Computed values

formula & symmetry & method & width of the energy range where the principal components of Re ε differ in sign [eV] & mean interband ε″ (800–2500 nm) \\
\hline
AlZr2Sc & I4/mmm, tetragonal & r²SCAN & 0.00 & 37 \\
Ga3Au4Ba2Ge & P-4m2, tetragonal & r²SCAN & 0.00 & 40 \\
Ti3NbSn2N2 & P3m1 & r²SCAN & 0.00 & 35 \\
GaZn3Cu & Cmcm, orthorhombic & r²SCAN & 0.00 & 42 \\
In4AgSr & Cmcm, orthorhombic & r²SCAN & 0.00 & 65 \\
Ga3InAg2 & R-3m, rhombohedral & r²SCAN & 0.00 & 74 \\
Zr2CoAg & P4/mmm & r²SCAN & 0.00 & 45 \\
GaAuLa2 & P4/mmm, tetragonal & r²SCAN & 0.00 & 37 \\
Sn2AgGeAs4 & I-42m, tetragonal & r2SCAN+rVV10 & 0.00 & 5.8 \\
Hf3V8W & P3m1 & r²SCAN & 0.00 & 53 \\
SnPd6Te & P4/mmm, tetragonal & r²SCAN & 0.00 & 36 \\
Y5As4Te & C2/m & r2SCAN+rVV10 & 0.00 & 0.68 \\
SrRhGa3 & P63/mmc & r²SCAN & 0.00 & 30 \\
CaAuZn3 & Cmcm & r²SCAN & 0.00 & 38 \\
AuIBr & P-1, triclinic & r2SCAN+rVV10 & 0.65 & 6.2 \\
PtBi2S & R-3m & r²SCAN & 0.00 & 39 \\